1. SrCa$_2$Rh intermetallic (space group Cmcm, orthorhombic): r²SCAN crystallographic density D$_x$ 3.50 g/cm3, energy relative to competing phases 26 meV atom⁻¹, cohesion energy 3.11 eV atom⁻¹, density of states at the Fermi level 0.59 per eV per atom
2. strontium metaborate (space group C2/c, monoclinic): r²SCAN crystallographic density D$_x$ 3.35 g/cm3, energy relative to competing phases 10 meV atom⁻¹, cohesion energy 6.56 eV atom⁻¹
3. lithium magnesium germanate (space group Pmn2$_1$, orthorhombic): r²SCAN crystallographic density D$_x$ 3.38 g/cm3, energy relative to competing phases -14 meV atom⁻¹, cohesion energy 4.87 eV atom⁻¹
4. CsAu$_3$Ge (cesium gold germanide) (space group P4mm, tetragonal): r²SCAN crystallographic density D$_x$ 10.49 g/cm3, energy relative to competing phases 51 meV atom⁻¹, cohesion energy 3.17 eV atom⁻¹, density of states at the Fermi level 0.15 per eV per atom